Simulation summary

At the r2SCAN+rVV10 level, C8H4O6U (C2/c, #15) shows a bulk elastic modulus of 29 GPa.
According to r²SCAN, TcTa (Pm-3m, #221) has a bulk elastic modulus of 274 GPa.
According to r²SCAN, Rh2SmSi2 (I4/mmm, #139) has a bulk elastic modulus of 159 GPa.
At the r²SCAN level, SnCu4Mg (F-43m, #216) shows a bulk elastic modulus of 116 GPa.
At the r²SCAN level, Al4RuNi3 (P4/mmm, #123) shows a bulk elastic modulus of 185 GPa.
At the r2SCAN+U level, KNiSe2O8 (P-1, #2) shows a bulk elastic modulus of 34 GPa.
According to r²SCAN, Cu2Zn3(SO4)2(OH)6·4H2O (P-1, #2) has a bulk elastic modulus of 43 GPa.
According to r²SCAN, GaTiPt2 (P6_3/mmc, #194) has a bulk elastic modulus of 200 GPa.